Computed values

Crystal & System & Functional & Remark & Quadrupolar coupling C_Q(²H) [MHz] & Asymmetry parameter η of the electric field gradient tensor \\
\hline
amorphous indium-zinc oxide (1:5 In:Zn) & H atom (neighbours Zn at 1.64 Å (which has 3 O), Zn at 1.81 Å (3 O); nearest O at 2.67 and 2.72 Å) at an O vacancy holding one H (charge -1; as H on metal; the missing O was bonded to 2 In and 2 Zn; nearest metals Zn at 1.8 Å, Zn at 2.0 Å, In at 2.3 Å, In at 2.7 Å and Zn at 3.4 Å) & HSE06 on r2SCAN geometries & such values missed their lab check, which had only other elements; a learned potential made the glass; it may ionize in a larger cell; metals trap two of the electrons, and in HSE06 such forms are almost never as stable as charge +1 & 0.063 & 0.31 \\
amorphous In-Ga-Zn-O (In:Ga:Zn = 2:1:2) & H atom (neighbours In at 1.75 Å (which has 5 O); nearest O at 2.57 and 2.79 Å) at an O vacancy holding two H (charge +2; as one H on metal and a hydroxyl; the missing O was bonded to 2 In and 1 Zn; nearest metals In at 1.8 Å, Zn at 2.5 Å, Zn at 2.7 Å, In at 2.8 Å and Zn at 3.2 Å) & LAK on r2SCAN geometries & such values missed their lab check, which had only other elements; a learned potential made the glass; the structure isn't a minimum in HSE06; includes a lasting rearrangement of the glass & 0.057 & 0.15 \\